Formula, Space group, Theory, Remark, Magnetic moment [μ_B/atom]
AuTaO4, P2/c, r2SCAN meta-GGA, -, 0.00
MgIrAs2Se6, "P21, #4", r²SCAN+rVV10, -, 0.00
Co2HfIn, "Fm-3m, #225", r2SCAN meta-GGA, -, 0.00
Zr2Zn2Sn, P63/mmc, r2SCAN meta-GGA, -, 0.00
Ge3MoN4, P-3m1, r2SCAN meta-GGA, -, 0.00
Fe2SBr2, Cmcm, r²SCAN+rVV10, -, 0.00
Mn2Si, "P4/nmm, #129", r2SCAN meta-GGA, -, 0.00
NiSi2O5, P2/c, r²SCAN+U, -, 0.00
HfAgSn2, P4/nmm, r2SCAN meta-GGA, -, 0.00
MoCoPd3P5, "Pbca, #61", r²SCAN+rVV10, -, 0.00
NbMoO4, Cmmm, r²SCAN+U, -, 0.00
MnFeGa2, "P4/mmm, #123", r2SCAN meta-GGA, -, 0.00
strontium hafnium sulfide (SrHfS3), "C2/m, #12", r²SCAN+rVV10, -, 0.00
Sc2Pt3Si2, "Pbam, #55", revTPSS, -, 0.00
RhRu2O6, "P21/c, #14", r2SCAN meta-GGA, -, 0.00
Bi2SiS5, "P-1, #2", HSE06+D3, -, 0.00
Sr3PtTe4, "Pmn21, #31", r2SCAN meta-GGA, -, 0.00
Al2CO5, "P-1, #2", HSE06+D3, -, 0.00
Al2O3, P-1, r2SCAN meta-GGA, -, 0.00
TiNbNi2, "Pm, #6", r2SCAN meta-GGA, -, 0.00
AlNbO3, "P63/mmc, #194", r2SCAN meta-GGA, -, 0.00
TaPd2Ge3, Pnma, r2SCAN meta-GGA, -, 0.00
NiCoSnS4, P4122, r²SCAN+rVV10, -, 0.14
Co3Cu5, "R-3m, #166", r2SCAN meta-GGA, the magnetic order is undecided, 0.69
Ni3Cu3Te, "C2/m, #12", r2SCAN meta-GGA, the magnetic order is undecided, 0.00
V3Sb2, "Pna21, #33", r²SCAN+rVV10, -, 0.00
YMo4N5, "Pmma, #51", r2SCAN meta-GGA, -, 0.00
Sr3ZrSe5, "C2/m, #12", r²SCAN+rVV10, -, 0.00
AgAu5Se3, P21/m, r²SCAN+rVV10, -, 0.00
Cr4TcMn5H10, "P4/m, #83", r2SCAN meta-GGA, -, 0.00
potassium cyanide (KCN), "P63mc, #186", r2SCAN meta-GGA, -, 0.00
TiTa2Cr6, I41/amd, r2SCAN meta-GGA, -, 0.00